Computed values

- a-InGaZnO4 at a low density of 5.53 g/cm³, Ga atom (bonded to 4 O; 3.87 Å from the defect) at an O vacancy holding one H (charge +1; as H on metal; the missing O was bonded to 1 In, 1 Ga and 1 Zn; nearest metals Zn at 1.9 Å, In at 2.1 Å, Ga at 2.7 Å, Zn at 3.4 Å and Zn at 3.4 Å): r²SCAN (remark: not checked against measurements; a learned potential made the glass; includes a lasting rearrangement of the glass; without the cell's charged background, about 0.2 eV higher per unit of positive charge; with the core hole its sign may differ) initial-state chemical shift of the Ga 1s binding energy from its mean in the defect-free film 0.44 eV, initial-state gallium 1s core-electron binding energy minus that of the same atom without the defect 0.30 eV